DFT results

According to HSE06-D3(BJ)//r²SCAN+rVV10 with a CCSD(T) cluster correction, the etch step (*Si)(*SiH)2SiH + NH3(g) → (*Si)(*SiH)SiH(NH2) + *SiH2 (NH3 breaking the Si-Si chain bond) on H/Si(110) at a coverage of one H on every top-layer Si atom (1.25 nm² slab model) (remark: r2SCAN+rVV10 missed its lab check on barriers) has an activation energy from the adsorbed state of 1.99 eV, a TS energy relative to isolated reactants of 1.84 eV, a reverse barrier height of 1.25 eV and an Ea,overall (largest value of later-state energy minus earlier-state energy) of 1.99 eV.
According to r²SCAN+rVV10, the reaction SiH2* → SiH* + H* (decomposition of an adsorbed fragment; the group's H moves to a surface Ge atom that is bonded to its site) bridging neighbouring atoms of two dimers in one row (Ge and Ge) on clean Ge(001)-(2×1) apart from the reaction site (lateral cell area of 2.56 nm²) (remark: this method missed its lab check on barriers) has a forward activation energy of 1.12 eV and an activation energy of the reverse reaction of 0.74 eV.
According to r²SCAN+rVV10, the reaction O-SiMe3* + H → O-SiMe2(CH2)* + H2 (hydrogen abstraction by a radical; following O-H* + SiMe3(NMe2) → O-SiMe3* + HNMe2; the grafted Si is bonded to one O of the surface) on alpha-cristobalite SiO₂ (101) surface, single silanol coverage 4.9 /nm² (lateral cell area of 1.63 nm²) (remark: not checked against measurements) has an activation energy from the adsorbed state of 0.23 eV, an ETS relative to separated reactants of 0.19 eV, an activation energy of the reverse reaction starting from the adsorbed products of 0.43 eV and an overall kinetic barrier for reaction and desorption (largest cumulative climb between any state and a later one) of 0.23 eV.
At the r²SCAN+rVV10 level, the reaction CHO2* → CHO* + O* at a full inhibitor layer of HCOOH (bound by HCOOH → CHO2* + ½ H2; 5.6 per nm²) on clean (100) surface of TiN (slab cell with a surface area of 1.78 nm²) (remark: this method missed its lab check on layers' densities and losses) shows a barrier height of 2.41 eV.
At the HSE06-D3(BJ)//r²SCAN+rVV10 level, the reaction SiH2Cl2 → SiH2Cl* + Cl* (opening one of the surface's Si-Ge bonds) on Si0.5Ge0.5(100)-(2×1), with one Cl on each dimer atom (1.22 nm² cell) (remark: r2SCAN+rVV10 missed its lab check on barriers; a lower path may exist; one random arrangement of the alloy) shows an activation barrier from the adsorbed state of 2.35 eV and an ETS relative to the separated reactants of 2.04 eV.
According to HSE06-D3(BJ)//r²SCAN+rVV10, the etch step SOCl2(g) → Cl (on 1 Ti) + SOCl (on 1 O and 1 Ti) (SOCl2 breaking its S-Cl bond) on clean anatase TiO₂(101) surface (1.16 nm² slab model) (remark: not checked against measurements) has an activation energy from the adsorbed state of 0.59 eV, a TS energy relative to isolated reactants of -0.34 eV, a reverse barrier height of 1.10 eV and an Ea,overall (largest value of later-state energy minus earlier-state energy) of 0.59 eV.
At the HSE06-D3(BJ)//r²SCAN+rVV10 level, the reaction N-H* + CoCp(CO)2 → N-Co(CO)2* + CpH (CoCp(CO)2 = dicarbonyl(cyclopentadienyl)cobalt) on amorphous Si₃N₄ surface with 4.3 NH₂ nm⁻² and 4.3 NH nm⁻² (slab cell with a surface area of 1.16 nm²) (remark: r2SCAN+rVV10 missed its lab check on barriers; its edge-sharing tetrahedra may be unusually reactive; one patch of a glass that a learned potential made; the slab has a lower form) shows an activation barrier from the adsorbed state of 1.71 eV and an ETS relative to the separated reactants of 0.89 eV.
According to optB88-vdW//r²SCAN+rVV10, the reaction SiMe3Cl → SiMe3* + Cl* (SiMe3Cl = chlorotrimethylsilane) on Mo (110), bare (slab cell with a surface area of 1.12 nm²) (remark: r2SCAN+rVV10 missed its lab check on barriers) has an activation barrier from the adsorbed state of 0.42 eV and an ETS relative to the separated reactants of -0.34 eV.
At the rev-vdW-DF2//r²SCAN+rVV10 level, the reaction O-H* + Ti(OiPr)4 → O-Ti(OiPr)3* + iPrOH (first ligand exchange) on hydroxylated m-HfO₂(001) (7.6 bridging OH nm⁻²) (lateral cell area of 1.06 nm²) (remark: r2SCAN+rVV10 missed its lab check on barriers; a lower path may exist; crowded by its periodic images) shows an activation energy from the adsorbed state of 0.42 eV, an ETS relative to separated reactants of -1.58 eV and an activation energy of the reverse reaction starting from the adsorbed products of 0.57 eV.
At the HSE06-D3(BJ)//r²SCAN+rVV10 level, the reaction N-H* + MoCl5 → N-MoCl4* + HCl on AlN(0001) with a mixed 3:1 NH₂:NH₃ termination, one group on every top Al atom (slab cell with a surface area of 1.00 nm²) (remark: r2SCAN+rVV10 missed its lab check on barriers; a lower path may exist; a proton moves first, over the path's highest saddle; includes a surface proton's move; other bonds change too; the polar slab has an unscreened field) shows an activation barrier from the adsorbed state of 0.86 eV.
At the r²SCAN+rVV10 level, the reaction C2H5* + H* → C2H6(g) (recombinative desorption) at two bonded surface atoms (Ga-C2H5 and N-H) on GaN (10-10) surface, otherwise clean (lateral cell area of 1.32 nm²) (remark: this method missed its lab check on barriers) shows a forward activation energy of 2.39 eV and an activation energy of the reverse reaction starting from the adsorbed products of 1.06 eV.
According to r²SCAN+rVV10, the reaction N-H* + Hf(NMe2)4 → N-Hf(NMe2)3* + HNMe2 (Hf(NMe2)4 = tetrakis(dimethylamido)hafnium) on amorphous Si₂N₂O functionalized with NH₂ at 1.7/nm², OH at 3.4/nm² and NH at 3.4/nm² (slab cell with a surface area of 1.18 nm²) (remark: this method missed its lab check on barriers; crowded by its periodic images; its edge-sharing tetrahedra may be unusually reactive; one patch of a glass that a learned potential made; the adsorbed molecule has a nearly broken bond; the saddle may be that of another motion; the slab has a lower form) has an activation barrier from the adsorbed state of 0.41 eV.
At the rev-vdW-DF2//r²SCAN+rVV10 level, the reaction Cu(acac)2 → Cu(acac)* + acac* (dissociative adsorption) on bare Ir(111) facet (lateral cell area of 1.02 nm²) (remark: r2SCAN+rVV10 missed its lab check on barriers; a higher saddle may lie on the way; a lower path may exist; crowded by its periodic images; the saddle covers only a later part of the step) shows an E_act, measured from the start of the reaction coordinate of 0.08 eV, an ETS relative to separated reactants of -2.18 eV, an activation energy of the reverse reaction of 0.24 eV and an overall kinetic barrier (largest cumulative energy climb between any state and a later one) of 0.08 eV.
According to RPBE//r²SCAN+rVV10, the etch step HF(g) → F (on 1 In) + H (on 1 As) (HF splitting its H-F bond, starting over In and As) on adsorbate-free In₀.₅Ga₀.₅As(110) (1.46 nm² slab model) (remark: not checked against measurements; the alloy is an ordered stand-in) has an activation energy from the adsorbed state of 0.36 eV, a TS energy relative to isolated reactants of 0.10 eV and a reverse barrier height of 0.29 eV.
At the optB88-vdW//r²SCAN+rVV10 level, the reaction SiMe2(C2H4CF3)(NMe2) → SiMe2(C2H4CF3)* + NMe2* (SiMe2(C2H4CF3)(NMe2) = (dimethylamino)dimethyl(3,3,3-trifluoropropyl)silane) on bare Ru(0001) (1.01 nm² cell) (remark: r2SCAN+rVV10 missed its lab check on barriers; crowded by its periodic images) shows an activation barrier from the adsorbed state of 1.18 eV and an ETS relative to the separated reactants of -0.18 eV.
At the HSE06-D3(BJ)//r²SCAN+rVV10 level, the reaction Si2H6(g) → SiH3* + SiH3* (dissociative adsorption) at the two atoms of one dimer (bare As and bare As) on bare c(4×4)β-reconstructed GaAs(001) surface (central dimer of the block, 1.28 nm² surface cell) (remark: r2SCAN+rVV10 missed its lab check on barriers) shows an activation energy from the adsorbed state of 1.83 eV, an ETS relative to separated reactants of 1.26 eV and an overall kinetic barrier (largest cumulative energy climb between any state and a later one) of 1.83 eV.
At the HSE06-D3(BJ)//r²SCAN+rVV10 level, the ligand transfer O* + NbCl5 → O-NbCl4* + Cl*, which hands Cl to a top In atom (originally bonded to 5 O) on clean In₂O₃(111) slab with the bixbyite structure (A = 1.78 nm² per surface cell) (remark: not checked against measurements; a higher saddle may lie on the way) shows an activation energy from the adsorbed state of 0.98 eV and a transition state energy with respect to the separated reactants of -2.14 eV.
According to r²SCAN+rVV10, the reaction (O)2AlEt* + H2O → (O)2Al(OH)* + C2H6 (co-reactant's ligand exchange; following O-H* + AlEt3 → O-AlEt2* + C2H6 and then O-H* + O-AlEt2* → (O)2AlEt* + C2H6; the grafted Al is bonded to one Al, two O and one OH of the surface) on hydroxylated α-Al2O3(0001), with 15.3 bridging OH per nm² (1.37 nm² cell) (remark: this method missed its lab check on barriers; a higher saddle may lie on the way; the saddle covers only a later part of the step) has an activation energy from the adsorbed state of 0.68 eV, an ETS relative to separated reactants of -0.01 eV and an activation energy of the reverse reaction starting from the adsorbed products of 1.31 eV.
At the r²SCAN+rVV10 level, the reaction Si-CH3 + NH3 → Si-NH2 + CH4 of one molecule with one Si-CH3 bond in organosilicate glass (SiCOH) with one methyl group to three Si (modelled as Si30C10O55H30) (at the bond with the lowest transition state found) (remark: barely checked against measurements; the glass is a bond-switching model; probably about 0.2 eV too low, to judge by coupled cluster on molecules) shows a ΔE‡ relative to the molecule's lowest minimum beside the bond of 1.90 eV.
At the RPBE//r²SCAN+rVV10 level, the reaction Ru(chd)(CO)3 → RuC9H8O3* (in which its Ru-C bond parts; Ru(chd)(CO)3 = tricarbonyl(1,3-cyclohexadiene)ruthenium) on Pt (111), bare (slab cell with a surface area of 1.07 nm²) (remark: r2SCAN+rVV10 missed its lab check on barriers; its electronic state is in doubt; the adsorbed molecule has a nearly broken bond; the saddle may be that of another motion) shows an activation barrier from the adsorbed state of 1.06 eV.
At the r²SCAN+rVV10 level, the reaction SiH4(g) + H* → SiH3* + H2(g) (exchange with a surface group; the molecule's Si atom gives one of its own H atoms to the leaving group, and takes the surface's) at a surface Si atom on H-terminated Si(001)-(2×1) with a subsurface C neighbour (one atom, just below the reaction site) (lateral cell area of 2.36 nm²) (remark: not checked against measurements) shows an activation energy from the adsorbed state of 2.36 eV, an ETS relative to separated reactants of 2.16 eV, an activation energy of the reverse reaction starting from the adsorbed products of 2.31 eV and an overall kinetic barrier for reaction and desorption (largest cumulative climb between any state and a later one) of 2.36 eV.
At the optB88-vdW//r²SCAN+rVV10 level, the reaction CoCp2 → C10H9Co* + H* (by C-H scission; CoCp2 = bis(cyclopentadienyl)cobalt) at a full inhibitor layer of aniline (bound by aniline → C6H6N* + ½ H2; 2.0 per nm²) on Co (0001), bare (slab cell with a surface area of 1.47 nm²) (remark: not checked against measurements; an unconfirmed saddle; its electronic state is in doubt; the inhibitors move aside, over an unknown barrier) shows an activation barrier from the adsorbed state of 1.05 eV.